Simulation summary

OH* on rutile GeO2(110) fluorinated with 5.6 on-top and 5.6 bridging F per nm², molecularly adsorbed at 0.93 per nm² by r²SCAN+rVV10 -> shortest hydrogen bond (O-H···F, from the adsorbate's H to the acceptor) 2.16 Å, largest change in O-H bond length on adsorption 0.003 Å